DFT results

At the mBEEF level, a neutral Pd antisite on the Ga site (Pd_Ga) in Ga1 Pd1 Y2 in Fm-3m (calculated in a cell of 32 atoms) shows a DOS within ~0.4 eV of EF of 0.557 states/eV per atom. According to DFT-PBEsol, a Pt-on-Al substitution (Pt_Al) (site 1 of 2) in D022 vanadium trialuminide (1/27 substitution) has a DOS within ~0.4 eV of EF of 0.460 states/eV per atom.